Calculated properties

At the r2SCAN level, orthorhombic Pd3Pb2Te2 in Pmmn, #59 shows an Im ε_inter at ħω = 3 eV of 14 and an Im ε_inter at ħω = 5 eV of 6.3.
At the r2SCAN level, tetragonal YPdGa6 in P4/mmm, #123 shows a reflectance at 450 nm of 62 %, a reflectance at 550 nm of 61 %, a reflectance at 633 nm of 60 % and a reflectance at 650 nm of 60 %.